compound & system & method & remark & result \\
\hline
amorphous HfO2 with 6.7 OH per nm² & reaction HfCl4 → HfCl3* + Cl* at a full inhibitor layer of (dimethylamino)trimethylsilane (bound by SiMe3(NMe2) + H* → SiC3H9* + C2H7N; 2.5 per nm²), less one molecule per cell,, 1.19 nm² cell, gas at 10 Pa & transition-state theory on optB88-vdW//r2SCAN+rVV10 & not checked against measurements; an unconfirmed saddle; in the adsorbed product the ligand only bridges to the surface; one patch of a glass that a learned potential made; with estimated vibrations & log10 of the reverse rate constant in s⁻¹ (250 °C) 6.1 \\
Mo(110) (clean surface) & reaction MoO2Cl2 → MoO2Cl2* (between the inhibitors) at a full inhibitor layer of butanal (bound by butanal → C4H7O* + ½ H2; 5.9 per nm²), 1.54 nm² cell, gas at 10 Pa & transition-state theory on rev-vdW-DF2//r2SCAN+rVV10 & not checked against measurements; from a constrained structure, not a true saddle; other bonds change too; the top may be a constrained point on the way into the layer; with estimated vibrations & log10 of the reverse rate constant in s⁻¹ (400 °C) -1.0 \\
Ru(0001) (clean surface) & reaction RuO4 → RuO3* + O* at a full inhibitor layer of (dimethylamino)trimethylsilane (bound by SiMe3(NMe2) → SiC5H14N* + ½ H2; 1.9 per nm²), 1.57 nm² cell, gas at 10 Pa & transition-state theory on rev-vdW-DF2//r2SCAN+rVV10 & not checked against measurements; from a constrained structure, not a true saddle; its electronic state is in doubt; the inhibitors move aside, over an unknown barrier; with estimated vibrations & log10 of the reverse rate constant in s⁻¹ (250 °C) 10.8 \\
bare W(110) & reaction C3H9Si* + H2O → C3H10OSi + H* at a full inhibitor layer of chlorotrimethylsilane (bound by SiMe3Cl → SiC3H9* + Cl*; 2.0 per nm²), 1.48 nm² cell, gas at 10 Pa & transition-state theory on rev-vdW-DF2//r2SCAN+rVV10 & r2SCAN+rVV10 missed its lab check on layers' densities and losses; a higher saddle may lie on the way; with estimated vibrations & log10 of the reverse rate constant in s⁻¹ (250 °C) 0.1; log10 of the reaction probability per collision (250 °C) -4.3 \\
amorphous Al$_2$O$_3$ with 7.2×10¹⁴ OH/cm² & reaction [C6H6N]* + MoOF4 → F* + [C6H6N]MoOF3 at a full inhibitor layer of aniline (bound by aniline + OH* → C6H6N* + H2O; 4.5 per nm²), less one molecule per cell,, 1.11 nm² cell, gas at 10 Pa & transition-state theory on rev-vdW-DF2//r2SCAN+rVV10 & not checked against measurements; from a constrained structure, not a true saddle; in the adsorbed product the ligand only bridges to the surface; its electronic state is in doubt; one patch of a glass that a learned potential made; the slab has a lower form; with estimated vibrations & log10 of the reverse rate constant in s⁻¹ (400 °C) 11.3 \\
bare TiN(100) surface & reaction [C2H3O2]* + Mo(C6H6)2 → [C2H3O2]Mo(C6H6)* + C6H6 at a full inhibitor layer of acetic acid (bound by AcOH → C2H3O2* + ½ H2; 5.6 per nm²), less one molecule per cell,, 1.78 nm² cell, gas at 10 Pa & transition-state theory on r2SCAN+rVV10 & not checked against measurements; from a constrained structure, not a true saddle; its electronic state is in doubt; with estimated vibrations & log10 of the reverse rate constant in s⁻¹ (250 °C) -23.2 \\
amorphous Si$_3$N$_4$, surface groups: 4.3 NH$_2$/nm² + 4.3 NH/nm² & reaction N-H* + MoCl5 → N-MoCl4* + HCl at a full inhibitor layer of 2,2,6,6-tetramethyl-3,5-heptanedione (enol) (bound by Hthd + NH2* → C11H19O2* + NH3; 1.7 per nm²), less one molecule per cell,, 1.16 nm² cell, gas at 10 Pa & transition-state theory on optB88-vdW//r2SCAN+rVV10 & not checked against measurements; an unconfirmed saddle; its edge-sharing tetrahedra may be unusually reactive; one patch of a glass that a learned potential made; the reference layer relaxed to a lower form; the slab has a lower form; with estimated vibrations & log10 of the reverse rate constant in s⁻¹ (400 °C) 10.3; log10 of the reaction probability per collision (400 °C) 0.0 \\
amorphous SiO2 with 4.1 OH per nm² & reaction O-H* + InCp → O-In* + CpH (InCp = (cyclopentadienyl)indium), 1.45 nm² cell, gas at 10 Pa & transition-state theory on ωB97M-V//r2SCAN+rVV10 & r2SCAN+rVV10 missed its lab check on sticking probabilities; one patch of a glass that a learned potential made; the slab has a lower form & log10 of the reverse rate constant in s⁻¹ (250 °C) 5.3; log10 of the reaction probability per collision (250 °C) -4.3 \\